compound & symmetry & case & functional & largest local magnetic moment (spin contribution) [Bohr magnetons] \\
\hline
Tb2O2Te(101) & I4/mmm & film thickness 3.7 Å & HSE06 & 5.846 \\